DFT results

gaseous FNO2⁺, doublet, in loosely held pieces, cation of: nitryl fluoride by ωB97X-D3(BJ) => d_min(N–O) 1.111 Å, N–F separation 2.769 Å